Simulation summary

Ba4CrCuF12 (C2/m) was studied in r2SCAN0 (remark: doubtful: it includes the strain energy of another functional's geometry), where its ΔE_mix vs. Cmce Ba2CuF6 and Cmce Ba2CrF6 equals -19.31 meV atom⁻¹.